First-principles data

Q: What does HSE06-D3(BJ)//r2SCAN+rVV10 give for MoO2Cl2 adsorbed on a full inhibitor layer of (dimethylamino)trimethylsilane (bound by SiMe3(NMe2) → SiC4H12N* + CH3*; 0.9 per nm²) on adsorbate-free amorphous Al2O3 (1.11 nm² cell) (remark: not checked against measurements; includes a rearrangement of the surface; one patch of a glass that a learned potential made)?
A: The adsorption energy of the intact molecule, negative when bound is -1.61 eV.

Q: What does rev-vdW-DF2//r2SCAN+rVV10 give for atomic Cl adsorbed on amorphous SiO2 with 2.1 OSiMe3 and 2.1 OH per nm² (coverage 0.69 per nm², reacted: on 1 Si, CH3 came loose from the slab, and in the surface 1 Si-C bond opened) (remark: not checked against measurements; one small patch, and a learned potential made the glass; the surface is metastable, as it has a lower form; other products may be lower)?
A: The adsorption energy of the reacted state relative to the gas-phase molecule (negative if exothermic) is -1.14 eV.

Task: estimate the r2SCAN with half a core hole result for an O atom (of a hydroxyl; neighbours Zn at 1.97 Å (which has 4 O), Zn at 2.17 Å (4 O), In at 2.20 Å (5 O); H at 0.970 Å; 0.97 Å from the defect) at interstitial H (charge +1; as a hydroxyl; nearest metals Zn at 2.4 Å, In at 2.6 Å, Zn at 2.6 Å, Zn at 2.8 Å and In at 2.9 Å) in amorphous InGaZnO4 with a low mass density of 5.24 g cm⁻³ (remark: such values missed their lab check; a learned potential made the glass).
Answer: O K-edge absorption onset shift relative to the same atom without the defect 2.75 eV and O K-edge XAS centroid shift vs. the same atom in the defect-free structure 1.06 eV

Task: estimate the r2SCAN result for a free-standing 0.63 nm thick (100) film of Mo (Im-3m) (4 atomic layers, with 10.1 Cl atoms/nm² adsorbed in an ordered layer on the top face).
Answer: z(Cl) − z(highest film atom) 1.86 Å and closest contact distance from adsorbed chlorine to any molybdenum atom 2.40 Å

Task: estimate the ωB97M-V/C-PCM//B3LYP-D4 result for the aqueous cleavage of the Sc-O bond of Sc(OH)F(H2O)-OSc(OH)2(H2O) (a cluster model of Sc2O3) by HF with H3O⁺ (3 further explicit waters, etchant at 1 mol/L, its parts already together, a path on which the metal first binds the new group) (remark: this method missed its lab check; includes the metal's uptake of water; the metal may hold too few waters; forms with a further bridge, which can be much lower, were left out).
Answer: Gibbs energy change ΔG for forming the prereaction complex from the separated reactants at 25 °C -177.8 kJ/mol, ΔG of TS1 for Sc-F bond formation at 25 °C with respect to the separate reactants -178.1 kJ/mol, Gibbs free energy of the intermediate (bond intact, new non-water ligand on the metal) relative to the separated reactants at 25 °C -244.2 kJ/mol, ΔG‡(TS2) with respect to the separated reactants for Sc–O bond scission at 25 °C -186.1 kJ/mol and Gibbs free energy of the product complex relative to the separated reactants at 25 °C -227.8 kJ/mol

Q: What does DD-r2SCAN give for interstitial H in hexagonal La2O3 (P-3m1) (net spin 1 μB at charge 0 and 0 μB at charge -1, in a metastable form at charge 0) (remark: one charge is never the lowest (negative U); the host also self-traps holes; such values missed their lab check)?
A: The vertical optical emission energy, defect to valence band, charge -1 before capture is 1.00 eV and the vertical photoionization energy for hole emission from charge state 0 is 3.55 eV.

Q: What does BEEF-vdW on rev-vdW-DF2 geometries give for an ordered monolayer of the thiol C11H24OS (R-SH → RS* + ½ H2, R = 11-hydroxyundecyl) on bare Cu(111) surface (4.55 molecules per nm², 1 per cell) (remark: this kind of calculation missed its lab check; without the metal adatoms that real thiolates bind; such changes were mostly too negative)?
A: The work function difference (coated minus uncoated) is -0.60 eV.

Q: What does ωB97X-D3(BJ) give for gas-phase silyl group transfer between VOCl3 and SiH4 producing VO(SiH3)Cl2 and HCl?
A: The entropy of the singlet transition state relative to the separated reactants at 298 K and 1 bar is -132.5 J/(mol K) and the ΔZPE‡ (singlet, relative to separated reactants) is -1.5 kJ/mol.

Task: estimate the r2SCAN result for Co substituting for Al at the (211) twin boundary in θ-CuAl2 (1.36 solute atoms per nm²) (remark: not checked against measurements; may include another fault beside the boundary).
Answer: E_seg at the most stable site vs. the same site type in bulk CuAl2 (negative if bound) -0.75 eV

Q: What does r2SCAN give for hexagonal Co3ZrB2 (P6/mmm) (r2SCAN structure) (remark: the lattice has imaginary phonons at 295 K in one or more functionals)?
A: The Sharvin conductance per unit area through the (0001) plane is 1.12 ×10¹⁵ S/m², the Sharvin conductance per unit area through the (10-10) plane is 0.411 ×10¹⁵ S/m², the Sharvin conductance per unit area through the (11-20) plane is 0.406 ×10¹⁵ S/m² and the Sharvin conductance per unit area through the (10-11) plane is 0.960 ×10¹⁵ S/m².

Task: estimate the r2SCAN+rVV10 result for the reaction SiH3(g) + H* → SiH4(g) (abstraction by a radical) at a surface Si atom on Si(110) surface covered with adsorbed hydrogen (1.25 nm² cell) (remark: not checked against measurements).
Answer: overall reaction energy, from separated reactants to separated products -0.51 eV, energy of the adsorbed products relative to the separated reactants, before desorption -0.65 eV and energy cost of desorbing the gaseous product from the surface 0.14 eV

Task: estimate the ωB97M-V//ωB97X-D3(BJ) result for the gas-phase dissociation SnCl2(NMe2)⁻ → SnCl(NMe2)⁻ + Cl (remark: not checked against measurements).
Answer: reaction energy for dissociation at 0 K 4.47 eV

Q: What does RPBE ΔSCF on r2SCAN+rVV10 geometries give for a C atom (bonded to 3 H and C; one of 2 alike) of intact adsorbed acetone on clean NiSi(010) surface (indexed in Pnma with b as the shortest axis) (coverage 0.89 per nm²) (remark: not checked against measurements; the thin slab distorts; the surface is metastable, as it has a lower form)?
A: The core-level C 1s binding-energy shift (relative to C bonded to 3 H and C in gaseous acetone, after adding the adsorbate-free surface's work function) is -2.25 eV.

Q: What does RPBE give for the F atom at the [1-100]-axis symmetric tilt grain boundary on the (11-21) plane of hcp Ru (one solute atom per 0.84 nm²) (remark: only its sign in r2SCAN was checked against measurements)?
A: The solute-induced change in the work of separation per solute atom in the Rice-Wang model, lowest-energy site on either fracture surface (negative = embrittling) is -4.54 eV.

Q: What does LC-ωPBE give for threefold-coordinated Si atom bonded to two Si and one O, close to the interface of HfO2/SiO2 on Si(001) (0.6 Å into the Si from interface 1, the upper (001) face of Si against SiO2, total charge 0, reaction: Si• + H2O → Si-OH + H) (remark: one path at one site in one model; the molecule starts bonded to another atom; the released atom ends up bonded, not free; an end point may not be fully relaxed; not checked against measurements)?
A: The initial-state energy, EIS, with the lone neutral dangling bond and H2O in the gas phase as the energy zero is -1.50 eV.

Task: estimate the PBEsol result for rutile TiO2 with 2 Al_Ti and 1 V_O per 16-f.u. cell (lowest arrangement found, (110) film at -1% biaxial strain, space group Fmm2, the ideal rutile cell's axes a ≤ b) (remark: not checked against measurements; the rutile cell can't hold a distortion that may lower it; for one orientation of the dopants).
Answer: lattice parameter a 4.575 Å, b-axis length 4.575 Å, lattice constant c 2.904 Å, V_cell/Z 30.36 Å³ and max. cell-angle deviation from 90° 2.1 deg